Ga4Sb3As (I-42m); HSE; calculated minimum vertical gap between the valence and conduction bands 0.88 eV; bandgap calculated with spin–orbit coupling (SOC) 0.66 eV; calculated minimum vertical band gap in the presence of SOC 0.66 eV; vs experiment: GaAs0.25Sb0.75 (alloy, F-43m): band gap = 0.68 eV (polycrystal, 300 K, optical)